Compound, Symmetry, Theory, Volume [Å3/atom]
monoclinic holmium palladium germanide Ho3PdGe3, C2/m, r2SCAN, 20.9